InPtV6 (No. 200)
functional: MACE-MPA-0 (machine-learned potential)
average volume per atom: 14.6 Å3/atom

LiNa7Te4 (No. 215)
functional: PET-OMat-S (machine-learned potential)
average volume per atom: 31.7 Å3/atom

Al2InTe3 (No. 12)
functional: r²SCAN+D3(BJ)
cell length a: 18.44 Å
lattice parameter b: 4.141 Å
cell length c: 10.81 Å
calculated density: 4.622 g/cc
average nearest-neighbour interatomic distance: 2.631 Å
interaxial angle β in the conventional cell: 106.2 degrees

CuCr5 (No. 65)
functional: r²SCAN+rVV10
remark: doubtful: the reference from which the result counts may be unsound
ΔE_f: 0.42 eV/atom